Simulation summary

Formula & Case & Functional & Remark & Barrier to hop into a neighbouring Ti vacancy [eV] & Activation energy of the vacancy hop relative to Ti's own (barrier difference less binding) [eV] \\
\hline
Ti-site Nb in amorphous Ti38B25N37 & mean value over the sites sampled & RPBE on r2SCAN geometries & not checked against measurements; a learned potential made the glass; the electronic state varies in some hops; sites were chosen for an easy hop of the host's atom & 1.56 & 0.42 \\